Calculated properties

| formula | symmetry | functional | HSE06 direct–fundamental gap difference including SOC [eV] | Eg(HSE06) − Eg(HSE06+SOC) [eV] |
|---|---|---|---|---|
| Ag2HgI4 | I-4 | HSE06 with spin-orbit coupling | 0.00 | 0.30 |
| defect chalcopyrite mercury gallium telluride | - | HSE06 with spin-orbit coupling | 0.00 | 0.32 |
| TiOI₂ | Imm2 | HSE06 with spin-orbit coupling | 0.05 | 0.08 |
| MoTeSe | P6₃mc | HSE06 with spin-orbit coupling | 0.46 | 0.02 |
| chalcopyrite zinc germanium arsenide | - | HSE06 with spin-orbit coupling | 0.00 | 0.09 |
| KCu₃S₂ | C2/m | HSE06 with spin-orbit coupling | 0.09 | 0.00 |
| CdSn4Te5 | P3m1 | HSE06 with spin-orbit coupling | 0.00 | 0.17 |
| Zr₂N₂ICl | R3̄m | HSE06 with spin-orbit coupling | 1.19 | 0.41 |
| alpha-SnO | P4/nmm | HSE06 with spin-orbit coupling | 2.19 | 0.01 |
| AgInGeSe₄ | I4̄ | HSE06 with spin-orbit coupling | 0.00 | 0.12 |
| α-NaFeO2-type SrHfN2 | R-3m | HSE06 with spin-orbit coupling | 0.64 | 0.06 |
| La₂SnS₄ | Cc | HSE06 with spin-orbit coupling | 0.05 | 0.05 |
| K₂CuAs | Cmcm | HSE06 with spin-orbit coupling | 0.15 | 0.00 |
| Ag₂ZnTiS₄ | I4̄ | HSE06 with spin-orbit coupling | 0.46 | 0.01 |
| TlAlS₂ | I4̄m2 | HSE06 with spin-orbit coupling | 0.91 | 0.36 |
| NaTl₂InF₆ | Fm3̄m | HSE06 with spin-orbit coupling | 0.00 | 0.18 |
| AlTe | P63/mmc | HSE06 with spin-orbit coupling | 1.05 | 0.10 |
| In₃AsSe₂S | R3m | HSE06 with spin-orbit coupling | 0.01 | 0.13 |
| Pb2InNbO6 | Imm2 | HSE06 with spin-orbit coupling | 0.23 | 0.22 |
| CuSbTe2 | P3m1 | HSE06 with spin-orbit coupling | 0.02 | 0.39 |
| RbAu₃Se₂ | P3̄m1 | HSE06 with spin-orbit coupling | 0.47 | 0.22 |
| MgCdSi₂As₄ | I4̄ | HSE06 with spin-orbit coupling | 0.00 | 0.06 |
| CaHgSn₂O₆ | Pmn2₁ | HSE06 with spin-orbit coupling | 0.04 | 0.05 |
| Cs2HgI4 | P21/m | HSE06 with spin-orbit coupling | 0.00 | 0.21 |